DFT (PBEsol) run on Sr3HfV2O9 (space group P-3m1), H_i× defect, 30-atom cell, from the pure elements finished: energy of formation = 2.8 eV